crystal; symmetry; method; ρλ figure of merit along the worst transport axis [×10⁻¹⁶ Ω m²]
tetragonal La2FeRuSi2; P-4m2, no. 115; r2SCAN; 32.1